Calculated properties

| crystal | space group | method | highest polar longitudinal frequency [cm-1] |
|---|---|---|---|
| In3AlN4 (indium aluminum nitride) | Cm, No. 8 | r²SCAN | 699 |
| sodium metathioborate (NaBS2) | R-3c, No. 167 | r²SCAN | 946 |
| Sc2Se2S | Immm | r²SCAN | 369 |
| CaMnTi2O6 | P42mc | r²SCAN+U and HSE06 | 793 |
| As2TeSe2 | R3m | r²SCAN and r²SCAN+rVV10 | 236 |
| MgInTiS4 (magnesium indium titanium sulfide) | Imma, No. 74 | r²SCAN+U and HSE06 | 406 |
| monoclinic lanthanum dititanate | - | r²SCAN | 822 |
| sinhalite (MgAlBO4) | - | r²SCAN | 1223 |